Computed values

Q: What does harmonic transition-state theory on rev-vdW-DF2 give for the reaction AlH3I* + Cu* → AlH2I* + CuH* on Al-terminated θ-CuAl2(001) (remark: this method missed its lab check on barriers; the surface itself rearranges)?
A: The base-10 logarithm of the per-site forward rate constant in s⁻¹ at 200 °C and unit coverages is 10.8, the base-10 logarithm of the per-site forward rate constant in s⁻¹ at 300 °C and unit coverages is 11.3 and the base-10 logarithm of the per-site forward rate constant in s⁻¹ at 400 °C and unit coverages is 11.6.

Q: What does harmonic transition-state theory on optB88-vdW//rev-vdW-DF2 give for the reaction Mo(C6H6)2* → Mo(cyclo[CCHCHCHCHCH])(C6H6)* + H* on Si-terminated hexagonal MoSi2(10-11) (remark: the same calculation in rev-vdW-DF2 missed its lab check on barriers)?
A: The log10(k1/s⁻¹), forward step, T = 200 °C is 0.4, the log10(k1/s⁻¹), forward step, T = 300 °C is 2.5, the log10(k1/s⁻¹), forward step, T = 400 °C is 3.9, the log₁₀(k_−1/s⁻¹), reverse step, per site with θ = 1 for each reacting adsorbate, T = 300 °C is -11.4 and the log10 γ at 300 °C, γ = reaction probability per gas-surface collision is -2.7.

Task: estimate the harmonic transition-state theory on RPBE//rev-vdW-DF2 result for the decomposition of surface-bound HCOOH to surface-bound CHOH and oxygen adatom on Ru(10-11).
Answer: log10(k1/s⁻¹), forward step, T = 200 °C 8.9, log10(k1/s⁻¹), forward step, T = 300 °C 9.8, log10(k1/s⁻¹), forward step, T = 400 °C 10.4, log₁₀(k_−1/s⁻¹), reverse step, per site with θ = 1 for each reacting adsorbate, T = 300 °C 2.5 and log10 γ at 300 °C, γ = reaction probability per gas-surface collision -8.4

Task: estimate the harmonic transition-state theory on r²SCAN+rVV10//rev-vdW-DF2 result for SiF* + H* → HF* + Si* on the silicon-terminated (110) surface of Mo5Si3 (remark: the same calculation in rev-vdW-DF2 missed its lab check on barriers).
Answer: base-10 logarithm of the per-site forward rate constant in s⁻¹ at 200 °C and unit coverages -15.1, base-10 logarithm of the per-site forward rate constant in s⁻¹ at 300 °C and unit coverages -10.1, base-10 logarithm of the per-site forward rate constant in s⁻¹ at 400 °C and unit coverages -6.6 and log₁₀(k_−1/s⁻¹), reverse step, per site with θ = 1 for each reacting adsorbate, T = 300 °C 7.4

Q: What does harmonic transition-state theory on optB88-vdW//rev-vdW-DF2 give for the reaction Ta(NH)F2* → Ta(NH)F* + F* on N-terminated ε-TaN(10-11) (remark: the same calculation in rev-vdW-DF2 missed its lab check on barriers; an earlier saddle may be higher)?
A: The log10(k1/s⁻¹), forward step, T = 200 °C is 6.0, the log10(k1/s⁻¹), forward step, T = 300 °C is 7.3, the log10(k1/s⁻¹), forward step, T = 400 °C is 8.1 and the log₁₀(k_−1/s⁻¹), reverse step, per site with θ = 1 for each reacting adsorbate, T = 300 °C is 4.9.

Task: estimate the harmonic transition-state theory on rev-vdW-DF2 result for the reaction CHCHCH2O* + O* → CCHCH2O* + OH* on the Co(0001) surface (remark: this method missed its lab check on barriers).
Answer: base-10 logarithm of the per-site forward rate constant in s⁻¹ at 200 °C and unit coverages 3.8, base-10 logarithm of the per-site forward rate constant in s⁻¹ at 300 °C and unit coverages 5.5, base-10 logarithm of the per-site forward rate constant in s⁻¹ at 400 °C and unit coverages 6.7 and log₁₀(k_−1/s⁻¹), reverse step, per site with θ = 1 for each reacting adsorbate, T = 300 °C 5.5

Task: estimate the harmonic transition-state theory on r²SCAN+rVV10//rev-vdW-DF2 result for the reaction MoO(OH)* → MoO* + OH* on Mo(321) (remark: the same calculation in rev-vdW-DF2 missed its lab check on barriers).
Answer: log10(k1/s⁻¹), forward step, T = 200 °C 6.8, log10(k1/s⁻¹), forward step, T = 300 °C 7.9, log10(k1/s⁻¹), forward step, T = 400 °C 8.7 and log₁₀(k_−1/s⁻¹), reverse step, per site with θ = 1 for each reacting adsorbate, T = 300 °C 2.7

Task: estimate the harmonic transition-state theory on optB88-vdW//rev-vdW-DF2 result for the cyclo[CCHCHCHCH](a) → cyclo[CCCHCHCH](a) + H(a) step on a NbSi2(10-12) slab with Si termination (remark: the same calculation in rev-vdW-DF2 missed its lab check on barriers; the surface itself rearranges).
Answer: log10(k1/s⁻¹), forward step, T = 200 °C 3.8, log10(k1/s⁻¹), forward step, T = 300 °C 5.4, log10(k1/s⁻¹), forward step, T = 400 °C 6.6 and log₁₀(k_−1/s⁻¹), reverse step, per site with θ = 1 for each reacting adsorbate, T = 300 °C 1.4